Calculated properties

Compound  Case  Method  Remark  E_t − E_v (+1/-1), 4H-SiC [eV]
interstitial H near the interface of nitrided SiO2 on 4H-SiC(11-20)  6.8 Å into the 4H-SiC from interface 2, bonded to 1 C at charge +1, bonded to 4 Si at charge -1  r2SCAN  one site in one model; the same calculation in HSE06 missed its lab check  1.38